First-principles data

1. electron-induced heterolytic cleavage AlClI → AlI⁺ + Cl⁻ in the gas phase: CCSD(T)//ωB97X-D3(BJ) (remark: not checked against measurements) thermochemical threshold energy at 0 K 8.24 eV
2. bare Ru(0001), F atom (bonded to Ta; F-Ta 1.87 Å) of intact adsorbed TaF5, coverage 0.99 per nm²: RPBE ΔSCF on r2SCAN+rVV10 geometries (remark: its lab check passed, but had no case like this) core-level F 1s binding energy (from the Fermi level, calibrated to one measured line) 684.34 eV
3. MoHF₅* + H* → MoF₅* + H₂* on Mo(110): RPBE//rev-vdW-DF2 (remark: this method puts whole depositions too far uphill) reaction energy (each species adsorbed separately) 0.06 eV
4. clean W(110), HfCl4 adsorbed on a full inhibitor layer of butylphosphonic acid (bound by BuPO3H2 → PC4H10O3* + ½ H2; 5.4 per nm²), 1.48 nm² cell: optB88-vdW//r2SCAN+rVV10 (remark: not checked against measurements; the reference layer relaxed to a lower form) molecular adsorption energy (negative if bound) -0.58 eV
5. dicobalt hexacarbonyl tert-butylacetylene adsorbed on α-cristobalite SiO2(101) with 4.9 single silanols per nm², coverage 0.61 per nm², intact: RPBE-D3//r2SCAN+rVV10 (remark: the same calculation in r2SCAN+rVV10 missed its lab check) adsorption energy (negative if bound) -0.75 eV
6. InGaZnO₄ (amorphous, low density, 4.75 g/cm³), O atom (bonded to 1 In, 1 Ga and 1 Zn at 1.82 to 2.19 Å), defect-free, quenched sample 1: HSE06 on r2SCAN geometries (remark: such values missed their lab check; a learned potential made the glass) quadrupole coupling C_Q of ¹⁷O 5.44 MHz
7. a-HfO₂ (6.7 OH/nm²), trimethylaluminium adsorbed, 1.19 nm² cell: HSE06-D3(BJ)//r2SCAN+rVV10 (remark: not checked against measurements; one patch of a glass that a learned potential made) molecular adsorption energy (negative if bound) -1.84 eV
8. NH₂/H-terminated Si(100)-(2×1) (one of each per dimer, all NH₂ on the same side of the dimer row), C atom (in C5H8O2; bonded to 3 H and C; one of 2 alike) of reacted acetylacetone (enol) (inserted into a surface Si-Si bond), coverage 0.85 per nm²: HSE06 ΔSCF on r2SCAN+rVV10 geometries (remark: other products may be lower) core-level C 1s binding energy (from the vacuum level of the adsorbate-free surface, calibrated to one measured line) 289.43 eV
9. reaction 1/2 [ScCl3]2(g) + 9 Al(CH3)2Cl(g) → Al3Sc(s) + 6 Al(CH3)Cl2(g) + 12 CH3(g): rev-vdW-DF2 (remark: this method missed its lab check, putting depositions too far uphill) electronic reaction energy 22.42 eV, reaction free energy with each gas at 1 bar (200 °C) 16.34 eV, reaction free energy with each gas at 1 bar (300 °C) 15.30 eV, reaction free energy with each gas at 1 bar (400 °C) 14.26 eV
10. hydroxylated alpha-phase Al₂O₃ (0001) with 15.3 × 10¹⁴ bridging OH groups per cm², O atom (in Cl2HHfO; bonded to H and Hf; accepting an H bond from O) of the adsorbed product of the step O-HfCl3* + H2O → O-HfCl2(OH)* + HCl (earlier: HfCl4 binds at O-H and loses Cl as HCl), coverage 0.73 per nm²: r2SCAN ΔSCF on r2SCAN+rVV10 geometries (remark: not checked against measurements; the product may have lower forms) core-level O 1s binding-energy shift (relative to O bonded to 2 H in gaseous H2O) -4.10 eV, initial-state part of the O 1s shift (relative to O bonded to 2 H in gaseous H2O) -1.31 eV, final-state (screening) part of the O 1s shift (relative to O bonded to 2 H in gaseous H2O) -2.79 eV
11. an O vacancy with added NH near the interface of amorphous Al2O3 on amorphous InGa3Zn2O8, 0.7 Å into the amorphous Al2O3 from interface 1: HSE06 (remark: one site in one model; this method missed its lab check) isotropic N-14 hyperfine coupling of the atom with the most spin (charge state +1) 28.4 MHz
12. inward diffusion of B at the Rh(111) surface, 1.8 B atoms/nm², from its most stable site on the surface to that up to 2.15 Å deep: RPBE on rescaled rev-vdW-DF2 geometries (remark: not checked against measurements) overall barrier (without zero-point energy) 1.10 eV
13. HF-induced splitting of the Si–N bond in a water-solvated silicon nitride cluster (Si(NH₂)₂F-NHSiH₃), 3 further explicit waters, etchant at 1 mol/L, associative path: r2SCAN-D4/SMD//B3LYP-D4 (remark: this method missed its lab check; in ωB97M-V/SMD it lies below a neighboring minimum, so is no barrier from that side) Gibbs energy of the fourth transition state relative to the separated reactants (H transfer, 25 °C) -57.6 kJ/mol
14. initial complex of BCl₃ with SiH₃N(CH₃)₂ on the gas-phase ligand-exchange pathway to BCl₂N(CH₃)₂ + SiH₃Cl, singlet: ωB97X-D3(BJ) B-Cl distance (bond that the reaction breaks) 1.85 Å, B-Cl Mayer bond order (bond that the reaction breaks) 1.09, Si-N distance (bond that the reaction breaks) 1.84 Å, Si-N Mayer bond order (bond that the reaction breaks) 0.81, B-N distance (bond that the reaction forms) 1.62 Å, B-N Mayer bond order (bond that the reaction forms) 0.81
15. Te solute at the Σ5(310)[001] STGB in fcc Cu, one solute atom per 0.81 nm²: r2SCAN (remark: not checked against measurements) free-surface segregation energy from a substitutional site in bulk Cu (negative if bound) (solute left where the cleavage finds it) -2.90 eV
16. amorphous In-Ga mixed oxide with a molar In-to-Ga ratio of 1:2, In atom (neighbours O at 2.07, 2.09, 2.11, 2.18 and 2.25 Å; nearest metal Ga at 3.08 Å; 4.05 Å from the defect) at an O vacancy (charge +1; the missing O was bonded to 1 In and 3 Ga; nearest metals In at 2.0 Å, Ga at 2.1 Å, Ga at 2.2 Å, Ga at 2.4 Å and Ga at 3.1 Å): HSE06 on r2SCAN geometries (remark: not checked against measurements; a learned potential made the glass; this method's Ga and In couplings were 30 to 70% too small in two measured radicals; the isotropic part lacks core polarization; this form is never the stable one in HSE06) isotropic ¹¹⁵In hyperfine coupling 63.2 MHz, principal ¹¹⁵In hyperfine value (smallest in size) 62.4 MHz, principal ¹¹⁵In hyperfine value (middle in size) 62.6 MHz, principal ¹¹⁵In hyperfine value (largest in size) 64.5 MHz
17. hydrogenated amorphous SiCN with 21 atomic percent hydrogen (simulated as Si₄₆N₃₂C₂₆H₂₈), one N2 molecule, at one cell's lowest site, centred 2.14 Å from the nearest atom of the undisturbed glass, closest contact N to H 2.34 Å: r2SCAN on r2SCAN+rVV10 geometries (remark: not checked against measurements; the glass is a bond-switching model; bonds of the glass change; for the intact gas, which may also react with the glass) solution energy (from the free gas, negative if bound) 0.05 eV
18. c-In₂O₃, Be incorporated on the In sublattice (Be_{In}), on the In site with 6 O neighbours at a mean 2.19 Å, net spin 1 μB at charge 0 and 0 μB at charge -1: r2SCAN (remark: the same atoms are lower as another defect; this method missed its lab check) transition level above valence band (0/-1) 0.52 eV, transition level below conduction band (0/-1) 1.15 eV
19. ZrNiP₂ (space group P4/nmm), r2SCAN structure: r2SCAN product ρλ of resistivity and mean free path (constant mean free path, along a) 15.2 ×10⁻¹⁶ Ω m², product ρλ of resistivity and mean free path (constant mean free path, along c) 56.1 ×10⁻¹⁶ Ω m², product ρλ of resistivity and mean free path (constant mean free path, from the conductivity's mean over directions) 20.1 ×10⁻¹⁶ Ω m²
20. F_O defect in a-In-Ga-Zn-O with a cation ratio of In:Ga:Zn = 3:1:1, at an O site originally bonded to Zn at 1.92 Å, In at 2.06 Å, In at 2.08 Å, Fermi level at the conduction band minimum, against ½F2 and ½O2: DD-PBE0 (remark: a learned potential made the glass; not checked against measurements; one site in one model) formation energy (charge +1) -0.97 eV
21. clean MgO(100) slab, C atom (bonded to O and W; one of 5 alike) of intact adsorbed W(CO)6, coverage 0.71 per nm²: r2SCAN ΔSCF on r2SCAN+rVV10 geometries (remark: its lab check passed, but had no case like this) core-level C 1s binding energy (from the vacuum level of the adsorbate-free surface, calibrated to one measured line) 291.04 eV
22. clean TiN(100) slab, N atom (in C9H24HfN3; bonded to 2 C and Hf) of the adsorbed product of the step Hf(NEtMe)4 → Hf(NEtMe)3* + NEtMe*, coverage 0.86 per nm²: r2SCAN on r2SCAN+rVV10 geometries (remark: the product may have lower forms) Bader charge of N (ground state) -1.30 e
23. the gas-phase reaction Al(N(CH3)2)2(CH3O) → Al(N(CH3)2)2 + CH3O: RPBE//PBE0-D3(BJ) (remark: not checked against measurements) reaction enthalpy at 298 K 406.5 kJ/mol
24. Mo2N (space group I41/amd), randomly placed Mo vacancies, 12.0 per 100 lattice sites, or 18% of the Mo sites: PBEsol (remark: the perfect host distorts too; even the perfect host changes shape in PBEsol, so it may not keep this structure) root-mean-square displacement of the atoms from their lattice sites 0.14 Å, largest principal strain against the perfect crystal at equal volume (in any cell, uncertain by up to 2 points) 1.2 %
25. Si0.5Ge0.5(100)-(2×1), with one F on each dimer atom, etch step (*Ge)2SiF2 + HF(g) → (*Ge)SiF3 + *GeH (HF breaking the Si-Ge back bond; once the site has reacted with 1 F2), at a site where one Si atom starts bonded to F at 1.58, F at 1.59, Ge at 2.37, Ge at 2.37 Å, 1.22 nm² cell: transition-state theory on r2SCAN+rVV10 (remark: this method missed its lab check on barriers; one random arrangement of the alloy) log10 of the rate of crossing the barrier in s⁻¹ (from the gas at 1 Torr, per free site, 25 °C) -10.6, log10 of the rate of crossing the barrier in s⁻¹ (from the gas at 1 Torr, per free site, 250 °C) -5.1, log10 of the rate of crossing the barrier in s⁻¹ (from the gas at 1 Torr, per free site, 600 °C) -2.0, log10 of the rate constant of crossing the barrier in s⁻¹ (from the adsorbed state, 25 °C) -9.1, log10 of the rate constant of crossing the barrier in s⁻¹ (from the adsorbed state, 250 °C) 0.0, log10 of the rate constant of crossing the barrier in s⁻¹ (from the adsorbed state, 600 °C) 4.8
26. amorphous In-Ga mixed oxide with a molar In-to-Ga ratio of 3:1, H atom (of a hydroxyl; nearest O at 0.987 and 1.84 Å; its O has In at 2.12 Å (which has 5 O), In at 2.28 Å (6 O), In at 2.30 Å (6 O)) at interstitial H (charge +1; as a hydroxyl; nearest metals In at 2.4 Å, Ga at 2.7 Å, In at 2.7 Å, In at 2.8 Å and In at 2.9 Å): HSE06 on r2SCAN geometries (remark: such values missed their lab check, which had only other elements; a learned potential made the glass) quadrupole coupling C_Q of ²H 0.232 MHz, field-gradient asymmetry η 0.04
27. amorphous InGaZnO_x (In/Ga/Zn molar ratio 2/2/1), O atom (of a hydroxyl; neighbours Zn at 1.99 Å (which has 4 O), In at 2.16 Å (6 O), In at 2.51 Å (6 O); H at 0.971 Å; 0.97 Å from the defect) at interstitial H (charge +1; as a hydroxyl; nearest metals Zn at 2.3 Å, In at 2.5 Å, Zn at 2.6 Å, In at 2.6 Å and In at 2.8 Å): LAK ΔSCF on r2SCAN geometries (remark: a learned potential made the glass; without the cell's charged background, about 0.2 eV higher per unit of positive charge) core-level O 1s binding-energy shift (relative to its element's mean in the defect-free film) 1.41 eV
28. an O vacancy near the interface of amorphous Al2O3 on amorphous SiO2, 1.7 Å into the amorphous SiO2 from interface 1, at a site bonded to 2 Si, Fermi level at the VBM of amorphous Al2O3, against O2 molecules: HSE06 (remark: one site in one model; not checked against measurements) formation energy (charge +1) 2.58 eV, formation energy (charge 0) 4.91 eV
29. (303̄2)[12̄10] symmetrical tilt boundary in hexagonal close-packed titanium: r2SCAN (remark: may depend on the cell's size) shortest Ti-Ti distance 2.61 Å
30. SiIOC(CH3)(CHC(CH3)(O)) adsorbed on Co/Si-terminated CoSi2(110): rev-vdW-DF2 longest C-O bond length within the adsorbate 1.50 Å, O-Si bond length within the adsorbate 1.75 Å, Si-I bond length within the adsorbate 2.47 Å
31. pseudomorphic Pd on bare c-TaN(100): rev-vdW-DF2 (remark: the same calculation in r2SCAN+rVV10 missed its lab check on wetting; a layer relaxed to another structure in this method; includes a change of the substrate itself; a form with a torn or sheared substrate is lower; a soft, vacancy-free slab, unlike the real crystal; the slab's layers can slide, which moves energies by 0.2 eV) energy per atom to add monolayer 3 from the unstrained bulk metal 0.08 eV
32. BSG oxide with a 4:15 B-to-Si atomic ratio (simulation cell Si₃₀B₈O₇₂), reaction B-O + HF → B-F + H-O of one molecule with one B-O bond, at one 1.37 Å bond picked for a low transition state, with the attacked B bonded to 3 O, and the leaving O to 1 B and 1 Si at an angle of 125° to the bond: PBE0-D3(BJ) on r2SCAN+rVV10 geometries (remark: the glass is a bond-switching model; the attacked bond doesn't fully break) computed gap of the cell at Γ (at the transition state) 8.25 eV, computed gap of the cell at Γ (in the product) 8.15 eV